Simulation summary

GGA-PBEsol run on Nb2MoIr3Co6 (Pmmm), +2.4% biaxial strain in the (001) plane finished: magnetic moment per atom = 0.1 Bohr magnetons per atom
PBEsol0 run on BaNiTe2O8 (R-3), spins up-up-down finished: magnetic moment per atom = 0.1 Bohr magnetons per atom
r²SCAN run on CsTiSe2 (C2/c), -3% biaxial strain in the (100) plane, other dimensions held finished: magnetic moment per atom = 0.2 Bohr magnetons per atom
rev-vdW-DF2 run on VPtS3Se (Pm), on the lattice of SnPtS3Se finished: magnetic moment per atom = 0.2 Bohr magnetons per atom
r²SCAN run on CrAg3Te4 (P-43m) finished: magnetic moment per atom = 0.1 Bohr magnetons per atom
r²SCAN run on Ti5MoCu4 (P4/mmm), on the lattice of Ti5MoRu4 finished: magnetic moment per atom = 0.3 Bohr magnetons per atom
DFT-LDA run on Fe10CoPd (C2/m), +2% uniaxial strain along [010] finished: magnetic moment per atom = 2.3 Bohr magnetons per atom
DFT-LDA run on CrPTe3 (C2/m), -1% biaxial strain in the (001) plane finished: magnetic moment per atom = 0.6 Bohr magnetons per atom
r²SCAN run on SrMnAs (P4/nmm), at 4.5 GPa (remark: doubtful: the cell isn't fully relaxed) finished: magnetic moment per atom = 1.0 Bohr magnetons per atom
optB88-vdW run on Mn4Pt2CuAu (C222) finished: magnetic moment per atom = 0.0 Bohr magnetons per atom
PBEsol+SOC run on PuIn2 (Fd-3m) finished: magnetic moment per atom = 1.8 Bohr magnetons per atom
SOGGA run on CsGdTe2 (P63/mmc) finished: magnetic moment per atom = 1.8 Bohr magnetons per atom
GGA-PBEsol run on CoPtAl2 (P21), -0.75% uniaxial strain along [100] finished: magnetic moment per atom = 0.1 Bohr magnetons per atom
TASK run on KMnAs (P4/nmm) (remark: not the ground state) finished: magnetic moment per atom = 1.4 Bohr magnetons per atom
r²SCAN run on Na2MnI6 (Fm-3m) finished: magnetic moment per atom = 0.3 Bohr magnetons per atom
r2SCAN+rVV10 run on MnSe (P-3m1), +2% biaxial strain in the (0001) plane, other dimensions held finished: magnetic moment per atom = 0.0 Bohr magnetons per atom
r²SCAN run on MgSc5Mn3Ni3 (Imm2) finished: magnetic moment per atom = 0.9 Bohr magnetons per atom
DFT-LDA run on ZrNbMn2Ge2 (P4mm), on the lattice of ZrNbV2Ge2 finished: magnetic moment per atom = 0.7 Bohr magnetons per atom
MGGAC run on Y2Co5P2 (P4/mmm), +1.5% biaxial strain in the (001) plane (remark: doubtful: the run may have ended in a false, metastable or unconverged electronic or spin state) finished: magnetic moment per atom = 0.4 Bohr magnetons per atom
r²SCAN run on Mn2CoSi3 (Cmmm) finished: magnetic moment per atom = 0.0 Bohr magnetons per atom
BEEF-vdW run on MnFeCo20Ni2 (Amm2) finished: magnetic moment per atom = 1.5 Bohr magnetons per atom
HSE run on Co3PdPt2 (Amm2), spins alternating (010) planes finished: magnetic moment per atom = 0.0 Bohr magnetons per atom
GGA-PBEsol run on CaMnO2 (P4/mmm), spins up-up-down-down finished: magnetic moment per atom = 0.0 Bohr magnetons per atom
MGGAC run on alpha-Sr2VO4 (I4/mmm) finished: magnetic moment per atom = 0.1 Bohr magnetons per atom
AM05 run on Y2PdMn3Sn4 (P-4m2), on the lattice of Y2PdMn3Ga4 finished: magnetic moment per atom = 0.9 Bohr magnetons per atom
r²SCAN run on MnPdPt2Ni2 (P2/m) finished: magnetic moment per atom = 0.0 Bohr magnetons per atom
DFT-LDA run on BaFeSbO6 (P312), spins ferromagnetic finished: magnetic moment per atom = 0.3 Bohr magnetons per atom
HSEsol run on CrAl5 (P-62m) finished: magnetic moment per atom = 0.5 Bohr magnetons per atom
GGA-PBEsol run on YUO4 (P4/mmm), +2.4% biaxial strain in the (001) plane, other dimensions held finished: magnetic moment per atom = 0.2 Bohr magnetons per atom
HSE run on cubic perovskite TlNiF3, -2% biaxial strain in the (110) plane finished: magnetic moment per atom = 0.0 Bohr magnetons per atom [measured: unstrained TlNiF3 (6H, P63/mmc): saturation moment per atom 0.084 μB (77 K)]
HSE12s run on BaCrS2 (P4/nmm), +3% biaxial strain in the (001) plane finished: magnetic moment per atom = 1.0 Bohr magnetons per atom
rev-vdW-DF2 run on CrAs2Se6 (R3) finished: magnetic moment per atom = 0.2 Bohr magnetons per atom